Simulation summary

| formula | symmetry | system | theory | result |
|---|---|---|---|---|
| HgMg7S6Te2 | P3m1 | - | DFT (PBEsol) | energy of formation -1.1 eV per atom |
| TiNb2N3 | I4/mmm | -2% uniaxial strain along [110] | DFT (PBE) | density of states within about 0.2 eV of the Fermi level 0.462 states/eV per atom; energy relative to the unstrained cell 8.945 meV/atom; uniaxial stress, positive in tension -13.80 GPa |